Compound & Space group & Method & Formation energy [eV per atom] \\
\hline
AlC2Mn2Ti & P63/mmc, no. 194 & r2SCAN meta-GGA & -0.46 \\
Co4Ge6Mn & I-42m, no. 121 & r2SCAN meta-GGA & -0.07 \\
HfSnTi & P63/mmc, no. 194 & r2SCAN meta-GGA & -0.38 \\
BiLa2SbSc2 & I4mm, no. 107 & r²SCAN+rVV10 & -0.95 \\
PtRhY2 & Pmc21, no. 26 & r2SCAN meta-GGA & -1.09 \\
AsHfNb2 & Cmcm, no. 63 & r2SCAN meta-GGA & -0.62 \\
AuMnSb & F-43m, no. 216 & r2SCAN meta-GGA & -0.12 \\
Cu2GeNiO4 & P2/m, no. 10 & r²SCAN+U & -1.26 \\
LiRa4Sb3O12 & Im-3m & r2SCAN meta-GGA & -2.29 \\
BaIn2SnZn & I4mm, no. 107 & r2SCAN meta-GGA & -0.48 \\
Ag2DyErTe4 & Cmm2, no. 35 & r²SCAN+rVV10 & -1.07 \\
Cl6NaPu & Fm-3m, no. 225 & r²SCAN+U & -1.69 \\
RbTlNpF6 & P-31c & r2SCAN meta-GGA & -3.31 \\
La3PuO8 & Cmcm & r²SCAN+U & -3.33 \\
AgAuCu2 & Cm, no. 8 & r2SCAN meta-GGA & 0.02 \\
Br2HfN2Ti & Pmm2, no. 25 & r²SCAN+rVV10 & -1.76 \\
Ir5In2B4 & Cm & r2SCAN meta-GGA & -0.20 \\
CCoInMn2 & P4/mmm, no. 123 & r2SCAN meta-GGA & -0.03 \\
Zr2MoB6 & P6/mmm & r2SCAN meta-GGA & -0.79 \\
Ir5La & P6/mmm, no. 191 & r2SCAN meta-GGA & -0.31 \\
Br2S2Sn3 & C2/m, no. 12 & r²SCAN+rVV10 & -0.61 \\
Ba4In3Si & Pmm2, no. 25 & r2SCAN meta-GGA & -0.53 \\
BaEuS3Zn & Cmcm, no. 63 & r²SCAN+rVV10 & -1.94 \\
Mn3Pt12W & P4/mmm, no. 123 & r2SCAN meta-GGA & -0.45 \\